SnGeSi2O8 (space group C2), +1.6% uniaxial strain along [100], other dimensions held
functional: DFT-r2SCAN
avg. NN distance rNN: 1.660 Å
shortest bond length from Si to its first coordination sphere: 1.623 Å
longest Si–neighbour distance in the first coordination sphere: 1.627 Å

Li2TaNbO6 (space group R3), +4.5% shear strain between [1-100] and [11-20]
functional: DFT-PBEsol
avg. NN distance rNN: 1.922 Å
shortest bond length from O to its first coordination sphere: 1.880 Å
longest O–neighbour distance in the first coordination sphere: 2.323 Å

CdMgTe2 (space group Pmmm), at the lattice parameters of CdMnTe2
functional: DFT-PBEsol
avg. NN distance rNN: 2.923 Å
mean bond length between the Mg site and its 6 nearest neighbours: 2.930 Å

AlN (space group F-43m), +2.25% biaxial strain in the (111) plane, other dimensions held
functional: DFT-PBEsol
avg. NN distance rNN: 1.910 Å
shortest bond length from N to its first coordination sphere: 1.910 Å
longest N–neighbour distance in the first coordination sphere: 1.929 Å

Hg4SSeTe2 (space group R3m), at the lattice parameters of Cd4SSeTe2
functional: DFT-PBE
avg. NN distance rNN: 2.707 Å
mean bond length between the Hg site and its 4 nearest neighbours: 2.754 Å

Fe3CoNi2 (space group P4/mmm), +2% (001) biaxial strain, out-of-plane dimension fixed
functional: DFT-PBE
avg. NN distance rNN: 2.543 Å
shortest bond length from Ni to its first coordination sphere: 2.547 Å
longest Ni–neighbour distance in the first coordination sphere: 2.568 Å

CdGa2S4 (cadmium gallium sulfide) (space group Fd-3m), at the lattice parameters of CdIn2S4
functional: DFT-PBEsol
avg. NN distance rNN: 2.573 Å
mean bond length between the Ga site and its 6 nearest neighbours: 2.564 Å

fcc calcium metal (space group Fm-3m), uniaxial strain ∥ [001]: -3%, transverse dimensions constant
functional: DFT-PBE
avg. NN distance rNN: 3.851 Å
shortest bond length from Ca to its first coordination sphere: 3.851 Å
longest Ca–neighbour distance in the first coordination sphere: 3.909 Å

GeSiO4 (space group Pnc2), at the lattice parameters of SnSiO4
functional: DFT-r2SCAN
avg. NN distance rNN: 1.856 Å
mean bond length between the Ge site and its 6 nearest neighbours: 1.972 Å

Pb2ZrTiO6 (lead zirconate titanate 50/50) (space group I4mm), +1.5% (001) biaxial strain, out-of-plane dimension fixed
functional: DFT-PBEsol
avg. NN distance rNN: 2.061 Å
shortest bond length from Zr to its first coordination sphere: 1.947 Å
longest Zr–neighbour distance in the first coordination sphere: 2.348 Å

Ga8PAs7 (space group Cm), under +5.4% shear between [001] and [010]
functional: DFT-PBE
avg. NN distance rNN: 2.445 Å
shortest bond length from As to its first coordination sphere: 2.456 Å
longest As–neighbour distance in the first coordination sphere: 2.516 Å

Hg2AsBr (space group R3m), at the lattice parameters of Hg2AsCl
functional: DFT (LDA)
avg. NN distance rNN: 2.595 Å
mean bond length between the Br site and its 4 nearest neighbours: 2.883 Å

TaNbO5 (space group Pmc21), +3% biaxial strain in the (010) plane, other dimensions held
functional: DFT-r2SCAN
avg. NN distance rNN: 1.858 Å
shortest bond length from O to its first coordination sphere: 1.793 Å
longest O–neighbour distance in the first coordination sphere: 1.937 Å

defect chalcopyrite cadmium gallium telluride (space group I-4), +3.6% (001) biaxial strain, out-of-plane dimension fixed
functional: DFT-PBEsol
avg. NN distance rNN: 2.688 Å
shortest bond length from Ga to its first coordination sphere: 2.660 Å
longest Ga–neighbour distance in the first coordination sphere: 2.664 Å

K2Hg3Ge2S8 (space group C2), under +2.25% shear between [001] and [010]
functional: DFT-PBE
avg. NN distance rNN: 2.413 Å
shortest bond length from Ge to its first coordination sphere: 2.188 Å
longest Ge–neighbour distance in the first coordination sphere: 2.284 Å

Mn2Sb2Te5 (space group P-3m1), +1.5% shear strain between [1-100] and [0001]
functional: rev-vdW-DF2
avg. NN distance rNN: 2.914 Å
shortest bond length from Mn to its first coordination sphere: 2.853 Å
longest Mn–neighbour distance in the first coordination sphere: 2.918 Å